Simulation summary

* monoclinic hafnium oxide, pair made of an indium-for-hafnium substitution and hydrogen in an interstitial position, net spin 0 μB at charge 0 and 1 μB at charge -1: DFT-r2SCAN (remark: one charge is never the lowest (negative U); one charge would lose its carrier to a band; from an extrapolated curve; such barriers missed their lab check, and real ones can be far lower) classical electron capture barrier at charge 0 from the configuration coordinate diagram 0.25 eV, Eb (Marcus), electron capture, q = 0 0.27 eV